Relaxed structures from a DFT study of Ru substituting for Ti at the coincidence interface of C54 TiSi2(001) with Ti-terminated TiN(111)

They can include metastable forms and reference structures, such as a clean host or a free molecule. Learned potentials proposed many of the starting structures, and made any amorphous part.

A slab (N57RuSi84Ti117, net moment 6.8 μB), relaxed in r2SCAN with the first 59 atoms held:
259
Lattice="11.873 4.1324 0 2.3153 12.3972 0 0 0 33.44" pbc="T T F"
N 5.993 2.881 12.629
N 10.833 10.036 12.637
N 9.554 12.662 12.638
N 11.152 15.067 12.637
N 1.489 0.721 12.671
N 3.136 3.07 12.661
N 10.489 5.062 12.72
N 7.623 5.269 12.656
N 4.684 5.479 12.679
N 1.853 5.725 12.714
N 12.097 7.457 12.729
N 9.222 7.666 12.7
N 6.315 7.886 12.724
N 3.45 8.088 12.681
N 7.937 10.29 12.687
N 5.061 10.464 12.736
N 2.166 10.709 12.698
N 12.441 12.46 12.67
N 6.671 12.865 12.661
Ti 6.109 4.567 13.722
Ti 10.93 11.698 13.731
Ti 4.564 2.109 13.843
Ti 7.717 6.919 13.849
Ti 9.324 9.356 13.83
Ti 5.141 12.143 13.834
Ti 1.655 2.391 13.873
Ti 8.968 4.285 13.901
Ti 3.227 4.673 13.916
Ti 4.81 7.104 13.888
Ti 1.941 7.447 13.91
Ti 12.232 9.164 13.885
Ti 3.497 9.743 13.884
Ti 8.077 11.992 13.892
Ti 2.341 12.381 13.874
Ti 12.467 14.15 13.855
Ti 9.672 14.332 13.866
Ti 10.572 6.721 13.986
Ti 6.492 9.552 13.988
Si 6.182 6.657 16.047
Si 10.833 9.557 16.049
Si 13.532 13.508 16.039
Si 8.488 13.602 16.032
Si 1.203 1.204 16.094
Si 3.486 2.709 16.054
Si 8.522 5.519 16.061
Si 8.543 10.79 16.062
Si 3.856 11.013 16.078
Si 10.798 15.091 16.07
Ti 6.071 3.892 16.218
Si 3.765 5.577 16.19
Si 1.316 6.602 16.196
Ti 10.915 12.4 16.217
Ti 1.279 3.96 16.28
Ti 10.782 3.991 16.3
Ti 3.899 8.213 16.301
Ti 8.494 8.15 16.286
Ti 6.212 12.269 16.264
Si 6.184 9.599 16.443
Si 10.831 6.714 16.457
Ru 1.846 5.714 4.718
Ti 4.483 2.166 6.508
Ti 1.609 2.391 6.498
Ti 8.99 4.333 6.494
Ti 6.093 4.553 6.506
Ti 3.17 4.803 6.486
Ti 10.611 6.732 6.515
Ti 7.713 6.941 6.508
Ti 4.823 7.153 6.499
Ti 1.955 7.314 6.488
Ti 12.272 9.142 6.487
Ti 9.347 9.327 6.515
Ti 6.448 9.542 6.511
Ti 3.567 9.761 6.519
Ti 10.966 11.712 6.49
Ti 8.077 11.936 6.501
Ti 5.186 12.166 6.508
Ti 2.316 12.387 6.509
Ti 12.573 14.108 6.507
Ti 9.692 14.328 6.497
N 2.987 1.434 7.663
N 7.486 3.606 7.651
N 4.615 3.815 7.663
N 1.723 4.041 7.703
N 11.986 5.786 7.67
N 9.104 5.999 7.663
N 6.214 6.217 7.665
N 3.338 6.436 7.704
N 10.703 8.38 7.674
N 7.833 8.604 7.668
N 4.952 8.82 7.67
N 2.078 9.059 7.674
N 12.332 10.782 7.702
N 9.454 10.994 7.661
N 6.569 11.213 7.662
N 3.693 11.436 7.671
N 11.069 13.388 7.657
N 8.184 13.606 7.656
N 12.687 15.788 7.66
Ti 1.489 0.709 8.9
Ti 5.995 2.873 8.883
Ti 3.114 3.092 8.899
Ti 10.482 5.06 8.904
Ti 7.601 5.272 8.887
Ti 4.726 5.479 8.895
Ti 1.841 5.706 8.941
Ti 12.086 7.446 8.911
Ti 9.205 7.659 8.907
Ti 6.329 7.881 8.906
Ti 3.454 8.114 8.913
Ti 10.822 10.045 8.897
Ti 7.946 10.268 8.898
Ti 5.069 10.489 8.904
Ti 2.191 10.725 8.902
Ti 12.452 12.463 8.893
Ti 9.567 12.661 8.881
Ti 6.684 12.879 8.89
Ti 11.187 15.063 8.887
N 4.489 2.148 10.163
N 1.604 2.377 10.184
N 8.989 4.336 10.17
N 6.103 4.55 10.159
N 3.219 4.762 10.186
N 10.599 6.719 10.189
N 7.718 6.938 10.186
N 4.829 7.16 10.182
N 1.956 7.384 10.187
N 12.21 9.108 10.193
N 9.326 9.318 10.182
N 6.447 9.542 10.192
N 3.571 9.77 10.19
N 10.948 11.719 10.162
N 8.059 11.936 10.168
N 5.184 12.153 10.18
N 12.566 14.129 10.172
N 9.682 14.329 10.156
N 14.18 16.52 10.19
Ti 2.983 1.427 11.45
Ti 7.494 3.608 11.424
Ti 4.593 3.826 11.432
Ti 6.209 6.225 11.442
Ti 12.335 10.778 11.443
Ti 9.437 10.984 11.43
Ti 11.062 13.397 11.427
Ti 8.186 13.604 11.436
Ti 1.724 4.043 11.481
Ti 11.985 5.786 11.487
Ti 9.106 5.996 11.474
Ti 3.338 6.427 11.472
Ti 10.722 8.378 11.473
Ti 7.819 8.6 11.483
Ti 4.953 8.829 11.497
Ti 2.057 9.044 11.458
Ti 6.563 11.204 11.477
Ti 3.681 11.436 11.46
Ti 12.684 15.79 11.472
Ti 4.931 1.944 18.237
Ti 12.069 14.342 18.236
Si 7.369 3.348 18.294
Si 2.597 3.363 18.34
Si 4.872 4.69 18.316
Ti 7.313 6.075 18.317
Si 2.535 8.785 18.344
Ti 9.692 10.208 18.315
Si 2.579 11.587 18.324
Si 12.12 11.599 18.308
Si 9.619 12.948 18.287
Si 4.859 12.962 18.301
Si 9.642 4.727 18.385
Ti 2.558 6.073 18.392
Ti 12.095 6.057 18.424
Si 4.994 7.454 18.404
Si 9.686 7.47 18.433
Si 7.312 8.812 18.422
Si 12.013 8.814 18.397
Ti 4.899 10.228 18.401
Si 7.353 11.557 18.362
Si 4.983 3.328 20.446
Si 7.25 12.961 20.438
Si 12.012 12.959 20.44
Ti 9.65 14.346 20.439
Si 0.165 0.518 20.5
Ti 2.569 1.943 20.472
Si 2.524 4.676 20.521
Si 7.269 4.668 20.469
Ti 4.933 6.06 20.505
Ti 9.684 6.069 20.536
Si 7.346 7.449 20.512
Si 2.596 7.464 20.514
Si 12.097 7.479 20.519
Si 4.902 8.808 20.496
Si 9.66 8.834 20.522
Ti 2.547 10.205 20.481
Ti 7.32 10.209 20.519
Ti 12.069 10.226 20.487
Si 4.96 11.628 20.484
Si 9.725 11.625 20.455
Si 12.053 15.718 20.45
Si 1.374 2.624 22.639
Si 6.12 2.625 22.584
Ti 3.776 4.031 22.639
Ti 8.524 4.03 22.601
Si 6.16 5.393 22.615
Si 10.953 5.396 22.62
Si 3.693 6.733 22.649
Ti 6.107 8.126 22.615
Ti 10.893 8.152 22.648
Si 3.749 9.505 22.606
Si 6.066 10.869 22.587
Si 10.817 10.88 22.579
Ti 13.21 12.25 22.628
Ti 3.731 12.272 22.603
Ti 8.474 12.27 22.595
Si 6.122 13.672 22.569
Si 10.877 13.663 22.557
Si 13.196 15.047 22.593
Si 1.426 5.416 22.664
Si 8.468 6.779 22.657
Si 8.536 9.519 22.674
Si 1.478 1.234 24.736
Si 3.797 2.617 24.723
Si 6.139 6.74 24.72
Si 10.841 6.676 24.742
Si 6.153 9.522 24.719
Si 3.719 10.867 24.705
Ti 6.118 12.263 24.684
Ti 10.853 12.289 24.703
Si 8.531 13.664 24.737
Si 13.2 13.684 24.699
Si 10.817 15.009 24.698
Ti 1.311 3.965 24.822
Ti 6.13 3.997 24.758
Ti 10.91 4.028 24.789
Si 8.539 5.427 24.777
Ti 3.74 8.166 24.785
Si 10.953 9.656 24.766
Si 8.429 10.9 24.777
Si 3.564 5.446 24.91
Si 1.371 6.74 24.922
Ti 8.559 8.144 24.88
Si 11.083 8.213 26.701
Si 2.733 3.116 26.827
Si 7.496 3.286 26.802
Si 5.034 7.303 26.789
Si 2.282 8.901 26.785
Ti 4.852 10.104 26.821
Si 2.692 11.503 26.826
Ti 12.059 14.428 26.849
Ti 5.031 1.957 26.867
Si 4.746 4.69 26.851
Si 9.561 4.809 26.915
Ti 12.171 5.93 26.862
Ti 7.223 5.997 26.899
Si 7.12 8.934 26.906
Ti 9.589 10.295 26.933
Si 7.198 11.653 26.914
Si 4.98 12.854 26.891
Si 9.709 13.039 26.877
Si 11.824 11.764 27.071
Si 8.979 7.692 27.596

A slab (N57RuSi84Ti117, net moment 9.9 μB), relaxed in r2SCAN with the first 59 atoms held:
259
Lattice="11.873 4.1324 0 2.3153 12.3972 0 0 0 33.44" pbc="T T F"
N 5.993 2.881 12.629
N 10.833 10.036 12.637
N 9.554 12.662 12.638
N 11.152 15.067 12.637
N 1.489 0.721 12.671
N 3.136 3.07 12.661
N 10.489 5.062 12.72
N 7.623 5.269 12.656
N 4.684 5.479 12.679
N 1.853 5.725 12.714
N 12.097 7.457 12.729
N 9.222 7.666 12.7
N 6.315 7.886 12.724
N 3.45 8.088 12.681
N 7.937 10.29 12.687
N 5.061 10.464 12.736
N 2.166 10.709 12.698
N 12.441 12.46 12.67
N 6.671 12.865 12.661
Ti 6.109 4.567 13.722
Ti 10.93 11.698 13.731
Ti 4.564 2.109 13.843
Ti 7.717 6.919 13.849
Ti 9.324 9.356 13.83
Ti 5.141 12.143 13.834
Ti 1.655 2.391 13.873
Ti 8.968 4.285 13.901
Ti 3.227 4.673 13.916
Ti 4.81 7.104 13.888
Ti 1.941 7.447 13.91
Ti 12.232 9.164 13.885
Ti 3.497 9.743 13.884
Ti 8.077 11.992 13.892
Ti 2.341 12.381 13.874
Ti 12.467 14.15 13.855
Ti 9.672 14.332 13.866
Ti 10.572 6.721 13.986
Ti 6.492 9.552 13.988
Si 6.182 6.657 16.047
Si 10.833 9.557 16.049
Si 13.532 13.508 16.039
Si 8.488 13.602 16.032
Si 1.203 1.204 16.094
Si 3.486 2.709 16.054
Si 8.522 5.519 16.061
Si 8.543 10.79 16.062
Si 3.856 11.013 16.078
Si 10.798 15.091 16.07
Ti 6.071 3.892 16.218
Si 3.765 5.577 16.19
Si 1.316 6.602 16.196
Ti 10.915 12.4 16.217
Ti 1.279 3.96 16.28
Ti 10.782 3.991 16.3
Ti 3.899 8.213 16.301
Ti 8.494 8.15 16.286
Ti 6.212 12.269 16.264
Si 6.184 9.599 16.443
Si 10.831 6.714 16.457
Ti 4.488 2.155 6.504
Ti 1.608 2.373 6.511
Ti 8.991 4.333 6.507
Ti 6.106 4.551 6.503
Ti 3.222 4.767 6.507
Ti 10.603 6.722 6.513
Ti 7.722 6.941 6.51
Ti 4.84 7.161 6.512
Ti 1.958 7.377 6.51
Ti 12.215 9.114 6.511
Ti 9.335 9.328 6.511
Ti 6.455 9.548 6.514
Ti 3.575 9.77 6.515
Ti 10.95 11.723 6.502
Ti 8.069 11.939 6.505
Ti 5.189 12.158 6.512
Ti 2.312 12.38 6.511
Ti 12.569 14.119 6.505
Ti 9.687 14.336 6.499
N 2.988 1.429 7.669
N 7.487 3.607 7.662
N 4.602 3.824 7.663
N 1.723 4.041 7.671
N 11.983 5.781 7.675
N 9.105 5.998 7.674
N 6.219 6.217 7.67
N 3.337 6.436 7.67
N 10.717 8.386 7.674
N 7.835 8.604 7.674
N 4.955 8.823 7.676
N 2.077 9.044 7.673
N 12.332 10.782 7.669
N 9.449 10.995 7.667
N 6.569 11.213 7.671
N 3.691 11.435 7.677
N 11.066 13.393 7.661
N 8.183 13.608 7.662
N 12.685 15.787 7.67
Ti 1.488 0.704 8.904
Ti 5.984 2.88 8.884
Ti 3.102 3.097 8.897
Ti 10.485 5.057 8.91
Ti 7.602 5.276 8.893
Ti 4.717 5.49 8.892
Ti 1.841 5.707 8.904
Ti 12.099 7.447 8.909
Ti 9.216 7.665 8.908
Ti 6.334 7.882 8.91
Ti 3.455 8.1 8.91
Ti 10.832 10.054 8.895
Ti 7.947 10.27 8.903
Ti 5.069 10.488 8.909
Ti 2.19 10.711 8.903
Ti 12.447 12.45 8.89
Ti 9.564 12.664 8.885
Ti 6.682 12.879 8.895
Ti 11.183 15.062 8.893
N 4.486 2.15 10.164
N 1.604 2.374 10.187
N 8.989 4.336 10.173
N 6.1 4.553 10.16
N 3.214 4.766 10.177
N 10.604 6.72 10.19
N 7.723 6.94 10.186
N 4.831 7.161 10.185
N 1.955 7.378 10.178
N 12.216 9.111 10.184
N 9.33 9.321 10.183
N 6.448 9.542 10.194
N 3.571 9.765 10.191
N 10.947 11.72 10.165
N 8.058 11.936 10.171
N 5.184 12.152 10.183
N 12.565 14.125 10.172
N 9.678 14.332 10.156
N 14.18 16.515 10.19
Ti 7.493 3.609 11.426
Ti 4.593 3.826 11.432
Ti 6.208 6.224 11.443
Ti 12.336 10.777 11.444
Ti 9.438 10.984 11.431
Ti 11.062 13.397 11.428
Ti 8.186 13.605 11.437
Ti 2.983 1.428 11.451
Ti 1.724 4.044 11.482
Ti 11.985 5.787 11.489
Ti 9.107 5.997 11.475
Ti 3.337 6.426 11.472
Ti 10.722 8.378 11.473
Ti 7.82 8.6 11.484
Ti 4.952 8.828 11.498
Ti 2.057 9.044 11.457
Ti 6.563 11.204 11.478
Ti 3.681 11.436 11.461
Ti 12.684 15.79 11.473
Ti 4.932 1.942 18.237
Ti 12.069 14.343 18.227
Si 7.367 3.347 18.29
Si 2.593 3.355 18.34
Si 4.872 4.688 18.313
Ti 7.313 6.079 18.32
Si 2.538 8.79 18.336
Ti 9.691 10.207 18.314
Si 2.576 11.589 18.323
Si 12.115 11.597 18.305
Si 9.621 12.947 18.286
Si 4.858 12.963 18.306
Si 9.642 4.729 18.377
Ti 2.557 6.07 18.39
Ti 12.093 6.056 18.426
Si 4.995 7.457 18.41
Si 9.688 7.476 18.432
Si 7.311 8.811 18.426
Si 12.006 8.812 18.396
Ti 4.898 10.227 18.41
Si 7.351 11.557 18.364
Si 4.985 3.323 20.441
Si 7.24 12.962 20.443
Si 12.01 12.967 20.413
Ti 9.645 14.345 20.436
Si 12.056 15.718 20.427
Si 0.167 0.519 20.509
Ti 2.564 1.946 20.482
Si 2.529 4.677 20.51
Si 7.261 4.67 20.465
Ti 4.935 6.052 20.506
Ti 9.679 6.071 20.527
Si 7.341 7.449 20.524
Si 2.602 7.462 20.495
Si 12.094 7.478 20.521
Si 4.908 8.805 20.514
Si 9.652 8.839 20.521
Ti 2.557 10.199 20.476
Ti 7.314 10.213 20.524
Ti 12.069 10.227 20.489
Si 4.957 11.63 20.504
Si 9.72 11.623 20.454
Si 10.876 13.652 22.54
Si 6.112 2.626 22.601
Ti 3.771 4.011 22.616
Ti 8.534 4.027 22.568
Si 1.413 5.396 22.643
Si 6.177 5.387 22.622
Si 10.941 5.417 22.6
Si 3.709 6.762 22.628
Ti 6.117 8.132 22.643
Ti 10.873 8.142 22.64
Si 3.763 9.521 22.64
Si 6.06 10.878 22.607
Si 10.812 10.866 22.572
Ti 3.723 12.279 22.633
Ti 8.467 12.269 22.591
Ti 13.212 12.262 22.57
Si 6.127 13.668 22.581
Si 13.184 15.036 22.561
Si 1.365 2.627 22.663
Si 8.464 6.753 22.667
Si 8.514 9.519 22.673
Si 13.337 13.67 24.642
Si 10.729 15.005 24.633
Si 3.788 2.606 24.737
Ti 10.934 4.024 24.694
Si 10.843 9.56 24.743
Ti 6.095 12.278 24.713
Ti 10.819 12.26 24.668
Si 8.531 13.645 24.743
Si 1.465 1.251 24.791
Ti 6.146 4.012 24.806
Si 8.581 5.347 24.764
Si 3.752 5.402 24.752
Si 6.128 6.734 24.766
Si 10.902 6.727 24.757
Si 1.301 6.8 24.753
Ti 3.73 8.127 24.822
Si 6.088 9.547 24.763
Si 3.666 10.899 24.778
Si 8.407 10.911 24.772
Ti 1.385 4.022 24.853
Ti 8.492 8.134 24.869
Ru 12.027 14.335 26.468
Ti 2.5 6.168 26.849
Ti 5.084 1.954 26.869
Si 2.762 3.154 26.88
Si 7.535 3.242 26.894
Si 4.75 4.777 26.896
Ti 7.385 5.977 26.86
Ti 12.09 5.955 26.894
Si 5.129 7.351 26.907
Si 9.916 7.37 26.893
Si 2.332 8.898 26.901
Si 7.11 8.979 26.902
Si 11.86 8.97 26.883
Ti 4.798 10.203 26.897
Ti 9.65 10.324 26.877
Si 7.181 11.632 26.944
Si 12.025 11.821 26.933
Si 9.846 13.084 26.926
Si 9.711 4.447 26.953
Si 2.329 11.45 26.961
Si 5.031 12.917 26.961

A slab (N57RuSi84Ti117, net moment 6.8 μB), relaxed in r2SCAN with the first 59 atoms held:
259
Lattice="11.873 4.1324 0 2.3153 12.3972 0 0 0 33.44" pbc="T T F"
N 5.993 2.881 12.629
N 10.833 10.036 12.637
N 9.554 12.662 12.638
N 11.152 15.067 12.637
N 1.489 0.721 12.671
N 3.136 3.07 12.661
N 10.489 5.062 12.72
N 7.623 5.269 12.656
N 4.684 5.479 12.679
N 1.853 5.725 12.714
N 12.097 7.457 12.729
N 9.222 7.666 12.7
N 6.315 7.886 12.724
N 3.45 8.088 12.681
N 7.937 10.29 12.687
N 5.061 10.464 12.736
N 2.166 10.709 12.698
N 12.441 12.46 12.67
N 6.671 12.865 12.661
Ti 6.109 4.567 13.722
Ti 10.93 11.698 13.731
Ti 4.564 2.109 13.843
Ti 7.717 6.919 13.849
Ti 9.324 9.356 13.83
Ti 5.141 12.143 13.834
Ti 1.655 2.391 13.873
Ti 8.968 4.285 13.901
Ti 3.227 4.673 13.916
Ti 4.81 7.104 13.888
Ti 1.941 7.447 13.91
Ti 12.232 9.164 13.885
Ti 3.497 9.743 13.884
Ti 8.077 11.992 13.892
Ti 2.341 12.381 13.874
Ti 12.467 14.15 13.855
Ti 9.672 14.332 13.866
Ti 10.572 6.721 13.986
Ti 6.492 9.552 13.988
Si 6.182 6.657 16.047
Si 10.833 9.557 16.049
Si 13.532 13.508 16.039
Si 8.488 13.602 16.032
Si 1.203 1.204 16.094
Si 3.486 2.709 16.054
Si 8.522 5.519 16.061
Si 8.543 10.79 16.062
Si 3.856 11.013 16.078
Si 10.798 15.091 16.07
Ti 6.071 3.892 16.218
Si 3.765 5.577 16.19
Si 1.316 6.602 16.196
Ti 10.915 12.4 16.217
Ti 1.279 3.96 16.28
Ti 10.782 3.991 16.3
Ti 3.899 8.213 16.301
Ti 8.494 8.15 16.286
Ti 6.212 12.269 16.264
Si 6.184 9.599 16.443
Si 10.831 6.714 16.457
Ru 1.846 5.714 4.718
Ti 4.483 2.166 6.508
Ti 1.609 2.391 6.499
Ti 8.99 4.333 6.494
Ti 6.093 4.553 6.506
Ti 3.17 4.803 6.486
Ti 10.611 6.732 6.515
Ti 7.713 6.941 6.508
Ti 4.823 7.153 6.499
Ti 1.955 7.314 6.488
Ti 12.272 9.142 6.487
Ti 9.347 9.327 6.515
Ti 6.448 9.542 6.511
Ti 3.568 9.761 6.519
Ti 10.966 11.712 6.49
Ti 8.077 11.936 6.501
Ti 5.186 12.166 6.508
Ti 2.316 12.387 6.509
Ti 12.573 14.108 6.507
Ti 9.692 14.328 6.497
N 2.987 1.434 7.663
N 7.486 3.606 7.651
N 4.615 3.815 7.663
N 1.723 4.041 7.703
N 11.986 5.786 7.67
N 9.104 5.999 7.664
N 6.214 6.217 7.665
N 3.338 6.436 7.704
N 10.703 8.38 7.674
N 7.833 8.604 7.668
N 4.952 8.82 7.67
N 2.078 9.06 7.674
N 12.332 10.782 7.702
N 9.454 10.994 7.661
N 6.569 11.213 7.662
N 3.692 11.436 7.671
N 11.069 13.388 7.657
N 8.184 13.606 7.656
N 12.687 15.788 7.66
Ti 1.489 0.709 8.901
Ti 5.995 2.873 8.883
Ti 3.114 3.092 8.899
Ti 10.482 5.06 8.904
Ti 7.601 5.272 8.887
Ti 4.725 5.479 8.895
Ti 1.841 5.706 8.941
Ti 12.086 7.446 8.911
Ti 9.205 7.659 8.907
Ti 6.329 7.881 8.906
Ti 3.454 8.114 8.913
Ti 10.822 10.045 8.897
Ti 7.946 10.268 8.898
Ti 5.069 10.489 8.904
Ti 2.191 10.725 8.902
Ti 12.452 12.463 8.893
Ti 9.568 12.661 8.881
Ti 6.684 12.879 8.89
Ti 11.187 15.063 8.887
N 4.489 2.148 10.163
N 1.604 2.377 10.184
N 8.989 4.336 10.17
N 6.103 4.55 10.159
N 3.219 4.762 10.186
N 10.599 6.719 10.189
N 7.718 6.938 10.186
N 4.829 7.16 10.182
N 1.956 7.384 10.187
N 12.21 9.108 10.193
N 9.326 9.319 10.182
N 6.447 9.542 10.192
N 3.571 9.77 10.19
N 10.948 11.719 10.162
N 8.059 11.936 10.168
N 5.184 12.153 10.18
N 12.566 14.129 10.172
N 9.682 14.329 10.156
N 14.18 16.52 10.19
Ti 2.983 1.427 11.45
Ti 7.494 3.608 11.424
Ti 4.593 3.826 11.432
Ti 6.209 6.225 11.442
Ti 12.335 10.778 11.443
Ti 9.437 10.984 11.43
Ti 11.062 13.397 11.427
Ti 8.186 13.604 11.436
Ti 1.724 4.043 11.481
Ti 11.985 5.786 11.487
Ti 9.106 5.996 11.474
Ti 3.338 6.427 11.472
Ti 10.722 8.378 11.473
Ti 7.819 8.6 11.483
Ti 4.953 8.829 11.497
Ti 2.057 9.044 11.458
Ti 6.563 11.204 11.477
Ti 3.681 11.436 11.46
Ti 12.684 15.791 11.473
Ti 4.931 1.944 18.236
Ti 12.067 14.338 18.238
Si 7.367 3.348 18.289
Si 2.597 3.365 18.343
Si 4.873 4.692 18.314
Ti 7.313 6.076 18.316
Si 2.533 8.783 18.346
Ti 9.692 10.208 18.311
Si 2.574 11.586 18.326
Si 12.12 11.598 18.314
Si 9.62 12.942 18.285
Si 4.859 12.963 18.304
Si 9.643 4.724 18.381
Ti 2.559 6.074 18.396
Ti 12.095 6.056 18.423
Si 4.994 7.458 18.407
Si 9.687 7.473 18.428
Si 7.313 8.812 18.421
Si 12.011 8.816 18.396
Ti 4.897 10.227 18.407
Si 7.353 11.556 18.359
Si 4.979 3.329 20.443
Si 7.249 12.96 20.433
Si 12.016 12.955 20.448
Ti 9.655 14.34 20.427
Si 12.058 15.717 20.442
Si 0.168 0.52 20.505
Ti 2.569 1.945 20.477
Si 2.525 4.68 20.529
Si 7.268 4.667 20.461
Ti 4.924 6.061 20.505
Ti 9.682 6.072 20.522
Si 7.336 7.448 20.511
Si 2.599 7.468 20.53
Si 12.102 7.478 20.513
Si 4.894 8.806 20.511
Si 9.658 8.838 20.511
Ti 2.554 10.201 20.484
Ti 7.313 10.212 20.514
Ti 12.072 10.221 20.498
Si 4.956 11.629 20.496
Si 9.729 11.619 20.454
Si 1.378 2.635 22.643
Si 6.122 2.61 22.558
Ti 3.789 4.033 22.646
Ti 8.52 4.014 22.59
Si 6.164 5.406 22.589
Si 10.936 5.407 22.598
Si 8.47 6.764 22.646
Ti 6.107 8.135 22.63
Ti 10.889 8.149 22.63
Si 3.746 9.513 22.646
Si 8.524 9.52 22.643
Si 6.059 10.875 22.593
Si 10.833 10.878 22.585
Ti 13.208 12.25 22.648
Ti 3.72 12.273 22.622
Ti 8.475 12.27 22.586
Si 6.121 13.649 22.57
Si 10.872 13.673 22.559
Si 13.192 15.031 22.575
Si 1.436 5.416 22.677
Si 3.687 6.735 22.68
Si 3.838 2.575 24.705
Ti 6.145 4.004 24.688
Ti 10.901 4.031 24.713
Si 6.13 6.717 24.722
Si 10.896 6.74 24.734
Si 6.101 9.544 24.733
Si 10.865 9.568 24.72
Si 8.428 10.901 24.749
Ti 6.096 12.251 24.709
Ti 10.851 12.278 24.688
Si 8.53 13.661 24.727
Si 13.157 13.707 24.707
Si 10.781 15.02 24.73
Si 1.473 1.256 24.758
Ti 1.378 3.986 24.842
Si 8.569 5.384 24.752
Ti 8.499 8.142 24.828
Ti 3.746 8.164 24.846
Si 3.651 10.894 24.758
Si 3.68 5.409 24.976
Si 1.445 6.738 24.977
Si 2.849 3.159 26.802
Si 5.179 7.352 26.843
Si 11.823 8.938 26.839
Si 2.277 9.002 26.804
Si 9.662 12.881 26.849
Ti 5.038 1.897 26.894
Si 7.332 3.402 26.851
Si 5.075 4.616 26.941
Si 9.74 4.677 26.901
Ti 7.395 6.114 26.864
Ti 12.19 6.134 26.854
Si 9.874 7.321 26.873
Si 7.125 8.965 26.872
Ti 4.811 10.152 26.851
Ti 9.602 10.169 26.862
Si 7.257 11.607 26.898
Si 2.501 11.684 26.916
Si 11.925 11.669 26.941
Si 4.943 12.866 26.913
Ti 11.957 14.385 26.895
